First-principles data

Formula  Space group  System  Theory  Electronic DOS in a window of about ±0.4 eV centered on the Fermi energy [states/eV per atom]
VZr4CN4  P1, No. 1  neutral vacant N site (site 4 of 4), 30-atom simulation cell  hybrid DFT (HSE06)  0.327
PtLa6Se5  C2/m, No. 12  -  DFT (PBEsol)  0.586
Pt5AlSn  P4/mmm  -  r2SCAN+SOC  0.472
Ti2W2N3  I4/mmm  C substituting for N (next to 4 Ti and 2 W), 1 in 15  DFT (PBEsol)  0.363